ZrTi₅ (P6̄2m), (101̄0) slab, 8.9 Å slab; GGA-PBEsol; N(E) within ~0.2 eV of EF: 1.509 states/eV per atom
A15 tungsten, (1 1 0) slab, 11.6 Å slab; HSE03 (remark: doubtful: it includes the strain energy of another functional's geometry); surface energy per unit area: 4.01 J/m² [experiment: W (Im-3m): mean surface energy = 2.9 J/m²]
MgSbSe2Br (C2/m); GGA-PBEsol; ΔHf: -0.87 eV/atom
Ti₃Si₅C₈ (Cm), P-on-Si substitution (site 5 of 5), 1-in-10 replacement; HSE; calculated maximum gap around the Fermi energy: 1.718 eV; calculated highest occupied to lowest unoccupied eigenvalue gap: 0.000 eV